Simulation summary

(1 1 0) Ir3CoSi2 surface (space group Pmc2_1), film thickness 3.5 Å by SevenNet-l3i5 (machine-learned potential) -> surface energy σ 2.41 J m⁻²
AgGa2Al3 (space group C2/m), (010) surface, 4.3 Å film by mBEEF (remark: doubtful: it includes the strain energy of another functional's geometry) -> surface energy σ 0.86 J m⁻²